Computed values

DFT (r2SCAN) gives celestite (SrSO4) a crystal density of 3.96 g/cm³, an E_hull (compound itself excluded from the hull) of -324 meV/atom and a crystal binding energy relative to isolated atoms of 5.11 eV per atom. In the lab, it shows a density of 3.972 g/cm³ (celestite, single crystal, 298 K).